First-principles data

crystal & system & method & remark & Hf 4f7/2 core ionization energy (relative to the vacuum level of the surface with no adsorbate, calibrated using one experimental peak) [eV] \\
\hline
chlorinated monoclinic HfO2(-111), with 2.3 terminal Cl and 6.9 bridging Cl per nm² & surface Hf atom (bonded to 5 O and Cl, and to F of the adsorbate; 2.8 Å below the adsorbate-free surface's top heavy atom) beside reacted HF (split into F (on Hf) and H (on Cl)), coverage 0.76 per nm² & r2SCAN ΔSCF on r2SCAN+rVV10 geometries & its lab check passed, but had no case like this; its calibration, in a metal, may not carry over; other products may be lower; less sure for a transition metal in a compound & 23.25 \\